Compound; System; Functional; Remark; Niobium character of the conduction band edge [%]; Conduction-band-edge spin splitting ΔE_c (minority − majority) [eV]
P63mc ZnO containing 1.2×10²¹ cm⁻³ of Nb_Zn substitutional defects (2.78% of Zn sites); periodic array of neutral dopants, at the undoped r2SCAN lattice, site symmetry m, no spin-orbit coupling; HSE06 on r2SCAN geometries; "not checked against measurements; another form is close in energy, and other methods may prefer it"; 1.0; 0.130